Mn8N (Fm-3m) | BEEF-vdW (remark: doubtful) | total magnetic moment per atom 0.05 μB per atom
Ti4C3Sb (P63/mmc), P substituting for C (site 1 of 2), 16.7% P | r2SCAN | electronic density of states near the Fermi level (within about 0.4 eV) 0.428 states/eV per atom
Ni₆Se₂Sn (100) surface (I4mm, no. 107), d_slab = 7.3 Å | r2SCAN+rVV10 (remark: doubtful: it includes the strain energy of another functional's geometry) | specific surface energy 1.54 J m-2
Ge₄Pd₂Pt (R3̄m, no. 166) | SevenNet-l3i5 (machine-learned potential) | V/N 17.9 Å³/atom